{"formula": "hydroxylated monoclinic HfO₂(1̄11) slab carrying 2.3 terminal OH groups, 2.3 bridging OH groups and 2.3 H₂O molecules per square nanometer of surface", "case": "surface Hf atom (bonded to 6 O, and to F of the adsorbate; 2.7 Å below the adsorbate-free surface's top heavy atom; one of 2 alike) beside reacted hexafluorobutadiene (split into F (on Hf) and C4F5 (on O)), coverage 0.76 per nm²", "xc": "PBEsol ΔSCF on r2SCAN+rVV10 geometries", "remark": "its lab check passed, but had no case like this; other products may be lower; less sure for a transition metal in a compound", "core-level Hf 4f7/2 binding-energy shift (relative to the substrate's own line) [eV]": 0.10}